According to rVV10, a 2D sheet of monoclinic InSbSe [No. 6] (layer number N = 1) has a formation enthalpy of -0.2 eV atom⁻¹.
According to rev-vdW-DF2, the (110) cubic BaSiF$_{6}$ surface [No. 225] (15.1 Å thick film) has a specific surface energy of 0.5 J m-2.
At the PBEsol level, the neutral N self-interstitial in orthorhombic BaLaNO [No. 29] (calculated in a cell of 32 atoms) shows a net μ$_{spin}$ per cell of 1 μB and a maximum atom-resolved spin moment of 0.159 μB.
At the vdW-DF3-opt2 level, neutral As on the Sn site in tetragonal cadmium tin arsenide CdSnAs$_{2}$ [No. 115] (32-atom cell, chemical potentials of the pure elements) (remark: doubtful: it includes the strain energy of another functional's geometry) shows a formation enthalpy of 1.0 eV.
According to HSE06+D3(BJ), a 2D sheet of monoclinic tantalum selenide Ta$_{7}$Se$_{12}$ [No. 12] (layer number N = 1) has an electronic density of states near the Fermi level (within about 0.2 eV) of 0.344 states/eV per atom.
At the r2SCAN level, a Zr-for-Ti substitution in tetragonal intermetallic Ti$_{2}$Ni$_{2}$Ag [No. 127] (substitution level 1/12) shows an electronic density of states near the Fermi level (within about 0.4 eV) of 0.749 states/eV per atom.
At the PET-OMat-S (machine-learned potential) level, rhombohedral NiGaSnSiO$_{6}$ [No. 146] shows a K$_{0}$ of 155 GPa.
According to HSEsol, fergusonite DyNbO$_{4}$ (remark: doubtful) has a m$_{h}$* (harmonic average over directions) of 5.609 m_e.
According to PBEsol, a neutral Au monovacancy (site 1 of 2) in trigonal intermetallic Au$_{2}$Cu$_{4}$Sn$_{5}$Bi [No. 156] (calculated in a cell of 36 atoms) has an electronic density of states near the Fermi level (within about 0.4 eV) of 0.363 states/eV per atom.
According to rev-vdW-DF2, cubic nickel aluminum oxide NiAl$_{2}$O$_{4}$ [No. 227] has an electronic density of states near the Fermi level (within about 0.4 eV) of 0.435 states/eV per atom, a spin polarization around the Fermi energy of -99.92 % and a maximum atom-resolved spin moment of 1.559 μB.
At the r2SCAN level, monoclinic strontium niobium oxide SrNb$_{2}$O$_{6}$ [No. 12] shows a formation enthalpy of -3.2 eV atom⁻¹.
At the PBEsol level, hexagonal lanthanum indium antimonide La$_{6}$In$_{2}$Sb [No. 189] shows an atomic volume of 32 Å3/atom.
At the r²SCAN+rVV10 level, Hg substituting for Sb in SnSb2Te4 [R-3m] (1 in 8) shows a unit-cell parameter a of 4.321 angstrom, a unit-cell parameter c of 41.72 angstrom, an avg. dopant–NN distance (6 neighbors) of 3.223 angstrom and a relative change in mean atomic volume of -1.416 %.
At the PBEsol level, Rb4Li4SeSTe2 [No. 107] shows a v$_{t}$ (polycrystal) of 1.897 km s⁻¹ and a θ$_{D}$^el of 206.7 K.
According to SCAN, a neutral Sn monovacancy in monoclinic Cu$_{2}$SnS$_{2}$Se [No. 8] (36-atom cell, chemical potentials of the pure elements) (remark: doubtful: it includes the strain energy of another functional's geometry) has a formation enthalpy of 1.8 eV.
At the r²SCAN+rVV10 level, Cu3Ag3Sn2 [Pmm2] shows a calculated E$_{g}$ of 0.0 eV.